First-principles data

- Pd$_3$Ir$_2$PtGe$_3$ (Pm): GGA-PBEsol theoretical density 13.85 g/cm^3, mean nearest-neighbour (NN) spacing 2.474 Å, unit-cell edge length a 6.430 Å, cell parameter along the b axis 3.702 Å, unit cell dimension c 6.455 Å, β (conventional cell) 119.4 °
- spinel MgGa$_2$O$_4$: GGA-PBEsol theoretical density 5.168 g/cm^3, mean nearest-neighbour (NN) spacing 1.981 Å, unit-cell edge length a 8.365 Å, average nearest-neighbor distance around Mg (CN = 4) 1.972 Å [expt.: density = 5.298 g/cm³ (spinel, X-ray density), a = 8.28 Å (partly inverse spinel, inversion parameter 0.33)]
- Cr$_2$Te$_3$ (R-3): GGA-PBE theoretical density 6.387 g/cm^3, mean nearest-neighbour (NN) spacing 2.730 Å, unit-cell edge length a 6.888 Å, unit cell dimension c 18.48 Å, average nearest-neighbor distance around Cr (CN = 6) 2.750 Å [expt.: Cr2Te3 (P-31c): density = 7 g/cm³]
- GaB$_3$As$_4$ (P-43m): GGA-PBEsol theoretical density 5.305 g/cm^3, mean nearest-neighbour (NN) spacing 2.150 Å, unit-cell edge length a 5.010 Å, average nearest-neighbor distance around B (CN = 4) 2.127 Å
- Cu$_2$InGaW$_4$O$_{16}$ (C2): r2SCAN meta-GGA theoretical density 8.025 g/cm^3, mean nearest-neighbour (NN) spacing 1.890 Å, unit-cell edge length a 9.425 Å, cell parameter along the b axis 11.54 Å, unit cell dimension c 4.957 Å, β (conventional cell) 91.11 °
- Tl$_2$Al$_2$P$_2$SbAs (Pm): r2SCAN meta-GGA theoretical density 5.664 g/cm^3, mean nearest-neighbour (NN) spacing 2.536 Å, average nearest-neighbor distance around As (CN = 4) 2.596 Å, average nearest-neighbor distance around Sb (CN = 4) 2.726 Å
- Ti$_8$CN$_3$ (C222): GGA-PBEsol theoretical density 4.836 g/cm^3, mean nearest-neighbour (NN) spacing 2.043 Å, unit-cell edge length a 5.840 Å, cell parameter along the b axis 8.795 Å, unit cell dimension c 5.843 Å, average nearest-neighbor distance around N (CN = 6) 2.058 Å
- IrPd$_3$ (Pm-3m): GGA-PBEsol theoretical density 14.81 g/cm^3, mean nearest-neighbour (NN) spacing 2.727 Å, unit-cell edge length a 3.857 Å, average nearest-neighbor distance around Pd (CN = 12) 2.727 Å, average nearest-neighbor distance around Ir (CN = 12) 2.727 Å